First-principles data

| formula | case | method | C_Q(⁶⁷Zn) [MHz] | N↑ − N↓ in the atom's Voronoi cell [electrons] |
|---|---|---|---|---|
| ZnO | N–Ag complex (NO–AgZn), charge +3, spin 1/2, about Cs symmetry, nucleus: Zn with 4 O at 1.91 to 2.00 Å, 4.39 Å from the atom with the most spin, mean of 2 alike | PBEsol on HSE06 geometries | -13.9 | -0.001 |